Formula  Symmetry  Theory  Result
orthorhombic NaAg$_2$CuCl$_5$  No. 36  r2SCAN+U+rVV10  minimum copper–chlorine bond distance d$_{min}$ 2.19 Å; minimum silver–chlorine bond distance d$_{min}$ 2.62 Å; minimum sodium–chlorine bond distance d$_{min}$ 2.69 Å
tetragonal Ti$_8$Rh$_3$Pd  No. 123  r2SCAN meta-GGA  minimum titanium–rhodium bond distance d$_{min}$ 2.68 Å; minimum titanium–palladium bond distance d$_{min}$ 2.73 Å
MgMnI4  R-3m  r2SCAN+U+rVV10  minimum magnesium–iodine bond distance d$_{min}$ 2.92 Å; minimum manganese–iodine bond distance d$_{min}$ 2.92 Å
hexagonal HoNiAl  No. 189  r2SCAN meta-GGA  minimum nickel–aluminum bond distance d$_{min}$ 2.50 Å; minimum holmium–nickel bond distance d$_{min}$ 2.82 Å
tetragonal CaNi$_2$Sn$_2$  No. 139  r2SCAN meta-GGA  minimum nickel–tin bond distance d$_{min}$ 2.49 Å; minimum calcium–tin bond distance d$_{min}$ 3.41 Å
cubic BiCoS  No. 198  r2SCAN meta-GGA  minimum cobalt–sulfur bond distance d$_{min}$ 2.34 Å; minimum bismuth–cobalt bond distance d$_{min}$ 2.61 Å
orthorhombic palladium diselenide  No. 60  r2SCAN meta-GGA  Se–Se nearest-neighbor distance 2.49 Å; minimum palladium–selenium bond distance d$_{min}$ 2.57 Å
orthorhombic Sr$_6$Zn$_5$Ga  No. 65  r2SCAN meta-GGA  minimum strontium–zinc bond distance d$_{min}$ 3.33 Å; minimum strontium–gallium bond distance d$_{min}$ 3.36 Å
C8H5BrN4  P21/c  r2SCAN+rVV10  minimum carbon–hydrogen bond distance d$_{min}$ 1.08 Å; minimum carbon–nitrogen bond distance d$_{min}$ 1.33 Å; C–C nearest-neighbor distance 1.39 Å; minimum carbon–bromine bond distance d$_{min}$ 1.88 Å
CaAgNiF6  C2/c  r2SCAN+U  minimum nickel–fluorine bond distance d$_{min}$ 1.95 Å; minimum silver–fluorine bond distance d$_{min}$ 2.14 Å; minimum calcium–fluorine bond distance d$_{min}$ 2.20 Å
monoclinic Cu$_3$B$_2$P$_2$O$_9$(HPO$_4$)(OH)$_2$  No. 9  r2SCAN+U  minimum hydrogen–oxygen bond distance d$_{min}$ 0.97 Å; minimum boron–oxygen bond distance d$_{min}$ 1.44 Å; minimum phosphorus–oxygen bond distance d$_{min}$ 1.51 Å; minimum copper–oxygen bond distance d$_{min}$ 1.90 Å
orthorhombic CaPd$_6$Cu$_6$  No. 71  r2SCAN meta-GGA  Cu–Cu nearest-neighbor distance 2.46 Å; minimum palladium–copper bond distance d$_{min}$ 2.56 Å; minimum calcium–palladium bond distance d$_{min}$ 2.96 Å
orthorhombic C$_9$H$_7$FN$_2$O  No. 19  r2SCAN+rVV10  minimum carbon–fluorine bond distance d$_{min}$ 1.36 Å; C–C nearest-neighbor distance 1.38 Å
tetragonal Y$_5$Ag$_2$Bi  No. 140  r2SCAN meta-GGA  minimum yttrium–silver bond distance d$_{min}$ 3.04 Å; minimum yttrium–bismuth bond distance d$_{min}$ 3.30 Å
tetragonal Ti$_2$TaAg  No. 123  r2SCAN meta-GGA  minimum titanium–tantalum bond distance d$_{min}$ 2.90 Å; minimum titanium–silver bond distance d$_{min}$ 2.92 Å
orthorhombic ordered Sr$_{0.5}$Ca$_{0.5}$Ga$_{0.5}$Al$_{0.5}$  No. 38  r2SCAN meta-GGA  minimum gallium–aluminum bond distance d$_{min}$ 2.58 Å; minimum calcium–gallium bond distance d$_{min}$ 3.25 Å; minimum strontium–aluminum bond distance d$_{min}$ 3.36 Å